Calculated properties

When BH2OC(CH3)(CHC(CH3)(O))* → BH2* + acac* on Mo(321) (acac: acetylacetonate) is calculated with rev-vdW-DF2 (remark: this method missed its lab check), the activation barrier from the adsorbed reactant is 0.45 eV and the energy of the transition state relative to the gas-phase reactant is -3.11 eV.

When an ordered alloy with Be on 1 of 8 Ga sites in GaAs (space group F-43m) (neutral Ga7BeAs8 cell of symmetry F-43m, in tension along [111], other stresses relaxed) is calculated with DFT (PBEsol), the true tensile stress (at 15% tensile strain) is 12.8 GPa, the true tensile stress (at 16.2% tensile strain) is 12.7 GPa and the true tensile stress (at 17.5% tensile strain) is 12.2 GPa.

When one N atom replacing one O atom in amorphous In-Ga-Zn oxide (In:Ga:Zn atomic ratio 2:1:3) (mean over sites, E_F = E_CBM, vs. ½N2 and ½O2) is calculated with r2SCAN meta-GGA (remark: a learned potential made the glass; not checked against measurements, and a related check on crystals missed), the formation energy (charge +1) is 5.14 eV and the formation energy (charge -1) is 4.29 eV.

We ran scalar-relativistic r2SCAN on the isolated neutral C–Cl diatomic system (different orbitals for different spins, lowest state found) and found that its expectation value of S² (0.8 Å apart) is 0.75, its expectation value of S² (0.9 Å apart) is 0.75, its expectation value of S² (1 Å apart) is 0.75, its expectation value of S² (1.1 Å apart) is 0.76, its expectation value of S² (1.2 Å apart) is 0.76 and its expectation value of S² (1.3 Å apart) is 0.76.

When the gas-phase dissociation CoMe(CO)2 → CoMe(CO) + CO is calculated with PBE0-D3(BJ)//ωB97X-D3(BJ) (remark: not checked against measurements), the bond dissociation energy at 0 K is 0.95 eV.

When an O atom (bonded to 3 Ga at 1.84 to 2.08 Å) in non-crystalline In–Ga–Zn oxide with [In]:[Ga]:[Zn] = 1:3:2 (quenched sample no. 7, free of defects) is calculated with HSE06 on r2SCAN geometries (remark: such values missed their lab check; a learned potential made the glass), the quadrupole coupling C_Q of ¹⁷O is 5.29 MHz.

We ran DD-r2SCAN on interstitial Rh in wurtzite GaN (space group P63mc) (net spin 0 μB at charge +3 and 1 μB at charge +2) (remark: from an extrapolated curve; such barriers missed their lab check, and real ones can be far lower) and found that its classical capture barrier from the configuration-coordinate curves (electron capture at charge +3) is 1.35 eV.

We ran HSE06 ΔSCF on r2SCAN+rVV10 geometries on an O atom (in C2H7OSi; bonded to H and Si; accepting an H bond from O) of the adsorbed product of the step O-SiMe2(NMe2)* + H2O → O-SiMe2(OH)* + HNMe2 (earlier: SiMe2(NMe2)2 binds at O-H and loses NMe2 as HNMe2) on amorphous SiO2 surface at a coverage of 4.1 OH per nm² (surface coverage 0.69 nm⁻²) (remark: its lab check passed, but had no case like this; one small patch, and a learned potential made the glass; the surface is metastable, as it has a lower form; the product may have lower forms) and found that its core-level O 1s binding energy (from the vacuum level of the adsorbate-free surface, calibrated to one measured line) is 538.58 eV and its core-level O 1s binding-energy shift (relative to the substrate's own line) is 0.41 eV.